Calculated properties

formula, symmetry, functional, remark, bulk modulus [GPa]
AlInCu2Te4, I-42m, r²SCAN, -, 53
Ag2CuAl2, R-3m, EAM (force field), -, 107
Ir5CuAl4, P4/mmm, SevenNet-0 (machine-learned potential), -, 255
MoV3, Cmcm, PET-OMat-S (machine-learned potential), -, 191
Co7Ag3, Amm2, PET-OMat-S (machine-learned potential), -, 124
Ge4C, C2/m, r²SCAN, -, 96
VZrO4, C2/m, PET-OMat-S (machine-learned potential), -, 144
Fe2BaH6, P6/mmm, GGA-PBEsol, -, 67
Zn2IrCa, Cmcm, GGA-PBEsol, -, 52
ordered Cs0.8K0.2H, R-3m, GGA-PBEsol, -, 11
MnAl4, I4/m, MACE-MPA-0 (machine-learned potential), -, 90
Al8P5Bi3, Pm, GGA-PBEsol, -, 64
Ag2ThRb2Se4, C2/m, GGA-PBEsol, -, 33
InZnMg, P-6m2, GGA-PBEsol, -, 51
In2Al4N5As, P1, MACE-MPA-0 (machine-learned potential), -, 142
AuCu8, I4/mmm, PET-OMAD-S (machine-learned potential), -, 153
PdTa5, P4/mmm, GGA-PBEsol, -, 214
NbZrCo4Ge4, Cmmm, PET-OMat-S (machine-learned potential), -, 164
AgCuSc2Ba2Se6, Pm, PET-OMat-S+D3(BJ) (machine-learned potential), -, 48
C38-type manganese aluminum germanide, -, GGA-PBEsol, -, 137
Al4Rh3Pt, Im-3m, MACE-MPA-0 (machine-learned potential), doubtful: the cell is unstable against strain in DFT, 195
V2TaN3, R32, GGA-PBEsol, -, 355
Sn2CeMg, I-42m, MACE-MPA-0 (machine-learned potential), -, 52
MoTa2HfC3, R3m, GGA-PBEsol, -, 286